Task: estimate the r2SCAN result for substitutional Cl (for Co) at the B20-CoSi/Ru (001)/(0001) coincidence interface (one solute atom per 0.96 nm², matched at 5:15 surface cells, rotated by 11.6°, Ru strained by 2.5% and -1.4%) (remark: not checked against measurements; an idealized interface, with no sites tried inside the Ru; r2SCAN probably overstates its magnetism; may not be fully relaxed; the host has moments that may be an artifact; the interface was relaxed in a higher electronic state; the conductor would break within itself first).
Answer: ΔE$_{seg}$^FS from substitutional bulk CoSi sites, solute on the Ru fracture surface (negative = bound) -8.10 eV